| formula | case | theory | remark | result |
|---|---|---|---|---|
| hydroxylated (0001) surface of α-Al$_2$O$_3$ at a bridging OH coverage of 15.3 nm⁻² | band of the umbrella of CH3 bonded to Si (2 modes per cell) at the reacting site after the step O-H* + O-SiMe2(NMe2)* → (O)2SiMe2* + HNMe2 (earlier: SiMe2(NMe2)2 binds at O-H and loses NMe2 as HNMe2), simulation cell of 1.4 nm² | r2SCAN+rVV10 | such values missed their lab check in r2SCAN+rVV10; the product may have lower forms | harmonic wavenumber of the band's lowest mode 1259 cm-1; harmonic wavenumber of the band's highest mode 1265 cm-1; harmonic wavenumber (as seen by a field normal to the surface) 1265 cm-1; harmonic wavenumber (as seen by a field parallel to the surface) 1259 cm-1 |
| alpha-cristobalite SiO$_2$ (101) surface carrying 4.9 × 10¹⁴ single silanols/cm² | band of the Si-O stretch of OH bonded to Si (mixed with the motion of the slab's own bonds; bend of OH bonded to Si; the higher in wavenumber of 2 such; 6 modes per cell) at the reacting site after the step O-H* + MoOCl4 → O-MoOCl3* + HCl, simulation cell of 1.6 nm² | r2SCAN+rVV10 | such values missed their lab check in r2SCAN+rVV10; the product may have lower forms | harmonic wavenumber of the band's lowest mode 938 cm-1; harmonic wavenumber of the band's highest mode 989 cm-1; harmonic wavenumber (as seen by a field normal to the surface) 978 cm-1; harmonic wavenumber (as seen by a field parallel to the surface) 964 cm-1 |
| Al(111) (clean) | band of the bend of CH bonded to two C (the 6th highest in wavenumber of 6 such; 2 modes per cell) at the reacting site after the step RuCp2 → Ru(C5H5)* + C5H5*, simulation cell of 1.1 nm² | r2SCAN+rVV10 | such values missed their lab check in r2SCAN+rVV10; the product may have lower forms | harmonic wavenumber of the band's lowest mode 749 cm-1; harmonic wavenumber of the band's highest mode 766 cm-1 |
| AlN(10$\bar{1}$0) fully covered with Al–OH and N–H groups (one adsorbate per top-layer Al or N) | band of the umbrella of CH3 bonded to N (6 modes per cell) at the reacting site after the step O-H* + Hf(NMe2)4 → O-Hf(NMe2)3* + HNMe2, simulation cell of 0.9 nm² | r2SCAN+rVV10 | noisy force constants; the product may have lower forms | harmonic wavenumber of the band's lowest mode 1413 cm-1; harmonic wavenumber of the band's highest mode 1452 cm-1 |
| ($\bar{1}$11) facet of monoclinic HfO$_2$ hydroxylated to 2.3 terminal and 2.3 bridging OH sites per nm² | band of the bend of CH bonded to two C and Hf (mixed with the bend of OH bonded to two Hf; the 6th highest in wavenumber of 6 such; 7 modes per cell) at the reacting site after the step O-H* + HfCp2Cl2 → O-Hf(C5H5)2Cl* + HCl, simulation cell of 1.3 nm² | r2SCAN+rVV10 | such values missed their lab check in r2SCAN+rVV10; the product may have lower forms | harmonic wavenumber of the band's lowest mode 808 cm-1; harmonic wavenumber of the band's highest mode 840 cm-1 |
| clean Ge(100)-p(2×2) with buckled dimers | band of the antisymmetric C-H stretch of CH3 bonded to N (the higher in wavenumber of 2 such; 11 modes per cell) at the reacting site after the step Hf(NMe2)4 → Hf(NMe2)3* + NMe2*, simulation cell of 1.3 nm² | r2SCAN+rVV10 | the product may have lower forms | harmonic wavenumber of the band's lowest mode 3019 cm-1; harmonic wavenumber of the band's highest mode 3110 cm-1; harmonic wavenumber (as seen by a field normal to the surface) 3041 cm-1; harmonic wavenumber (as seen by a field parallel to the surface) 3055 cm-1 |
| amorphous InGaZnO4 with 6.9 OH per nm² | band of the rock of CH2 bonded to C and N (mixed with the rock of CH3 bonded to C; the lower in wavenumber of 2 such; 2 modes per cell) at the reacting site before the step O-H* + O-SiH2(NEt2)* → (O)2SiH2* + HNEt2 (earlier: SiH2(NEt2)2 binds at O-H and loses NEt2 as HNEt2), 1.2 nm² cell | r2SCAN+rVV10 | such values missed their lab check in r2SCAN+rVV10; one small patch, and a learned potential made the glass | harmonic wavenumber of the band's lowest mode 791 cm-1; harmonic wavenumber of the band's highest mode 808 cm-1 |
| bare Rh(111) | band of the Rh-O stretch of O bonded to Mo and Rh (2 modes per cell) at the reacting site before the step MoO2Cl* → MoO2* + Cl* (earlier: MoO2Cl2 dissociates at its bond to Cl), 1.0 nm² cell | r2SCAN+rVV10 | such values missed their lab check in r2SCAN+rVV10 | harmonic wavenumber of the band's lowest mode 348 cm-1; harmonic wavenumber of the band's highest mode 376 cm-1 |
| β-Si$_3$N$_4$(0001) functionalized with NH$_2$ at 6.0/nm² and NH at 6.0/nm² | band of the scissor of NH2 bonded to Si (3 modes per cell) at the reacting site before the step N-H* + Mo(NtBu)2(NMe2)2 → N-Mo(NtBu)2(NMe2)* + HNMe2, simulation cell of 1.5 nm² | r2SCAN+rVV10 | such values missed their lab check in r2SCAN+rVV10 | harmonic wavenumber of the band's lowest mode 1525 cm-1; harmonic wavenumber of the band's highest mode 1532 cm-1; harmonic wavenumber (as seen by a field normal to the surface) 1532 cm-1; harmonic wavenumber (as seen by a field parallel to the surface) 1525 cm-1 |
| Ru(0001) (clean) | band of the bend of CH bonded to two C and Ru (mixed with the C-C stretch of CH bonded to two C and Ru; the 2nd highest in wavenumber of 7 such; 2 modes per cell) at the reacting site after the step RuCp2 → Ru(C5H5)* + C5H5*, simulation cell of 1.0 nm² | r2SCAN+rVV10 | such values missed their lab check in r2SCAN+rVV10; the product may have lower forms | harmonic wavenumber of the band's lowest mode 1356 cm-1; harmonic wavenumber of the band's highest mode 1376 cm-1 |
| amorphous Si$_2$N$_2$O surface carrying 1.7 × 10¹⁴ NH$_2$, 3.4 × 10¹⁴ OH and 3.4 × 10¹⁴ NH per cm² | band of the Si-O stretch of OH bonded to Si (the higher in wavenumber of 2 such; 3 modes per cell), simulation cell of 1.2 nm² | r2SCAN+rVV10 | such values missed their lab check in r2SCAN+rVV10; one small patch, and a learned potential made the glass | harmonic wavenumber of the band's lowest mode 945 cm-1; harmonic wavenumber of the band's highest mode 965 cm-1; harmonic wavenumber (as seen by a field normal to the surface) 946 cm-1; harmonic wavenumber (as seen by a field parallel to the surface) 962 cm-1 |
| fully passivated Si(100)-2×1 with one NH$_2$ on each dimer atom along one side of the row and one H on each along the other | band of the wag of NH2 bonded to Si (2 modes per cell) at the reacting site before the step N-H* + Hf(NEtMe)4 → N-Hf(NEtMe)3* + HNEtMe, simulation cell of 1.2 nm² | r2SCAN+rVV10 | - | harmonic wavenumber of the band's lowest mode 534 cm-1; harmonic wavenumber of the band's highest mode 543 cm-1 |
| Mo(110) (clean) | band of the rock of CH3 bonded to C (mixed with the C-C stretch of CH3 bonded to C; the highest in wavenumber of 8 such; 2 modes per cell) at the reacting site after the step SiH3(NiPr2) → SiH3* + NiPr2*, simulation cell of 1.1 nm² | r2SCAN+rVV10 | such values missed their lab check in r2SCAN+rVV10; the product may have lower forms | harmonic wavenumber of the band's lowest mode 1168 cm-1; harmonic wavenumber of the band's highest mode 1182 cm-1 |
| Si$_{0.5}$Ge$_{0.5}$(100) in which the dimer Si carries OH and the dimer Ge carries H, alternating sides along the row | band of the bend of GeH bonded to Ge and two Si (2 modes per cell) at the reacting site after the step O-H* + Hf(NMe2)4 → O-Hf(NMe2)3* + HNMe2, simulation cell of 1.2 nm² | r2SCAN+rVV10 | one random arrangement of the alloy; the product may have lower forms | harmonic wavenumber of the band's lowest mode 556 cm-1; harmonic wavenumber of the band's highest mode 573 cm-1 |
| W(110) (clean) | band of the bend of CH bonded to two C and W (the lower in wavenumber of 2 such; 2 modes per cell) at the reacting site after the step RuCp2 → Ru(C5H5)* + C5H5*, simulation cell of 1.1 nm² | r2SCAN+rVV10 | such values missed their lab check in r2SCAN+rVV10; the product may have lower forms | harmonic wavenumber of the band's lowest mode 703 cm-1; harmonic wavenumber of the band's highest mode 737 cm-1 |